Calculated properties

N vacancy in the near-interface region of Si₃N₄ on polar-face Al₀.₂₅Ga₀.₇₅N, interface 2 between Al₀.₂₅Ga₀.₇₅N (N face, (000-1)) and amorphous Si₃N₄, 5.3 Å into the Si₃N₄, 3 Si nearest neighbours | HSE (remark: one site in one model; a metastable level; includes a wider rearrangement of the stack; this method missed its lab check; includes rebonding) | vertical level above valence band of Al0.25Ga0.75N (charge +2 to +1) 4.05 eV | relaxation energy after the vertical transition (charge +2 to +1) 2.23 eV | vertical level above valence band of Al0.25Ga0.75N (charge +1 to +2) 0.54 eV | relaxation energy after the vertical transition (charge +1 to +2) 1.29 eV | mass-weighted displacement ΔQ between the charge states (+2/+1) 7.5 amu^½ Å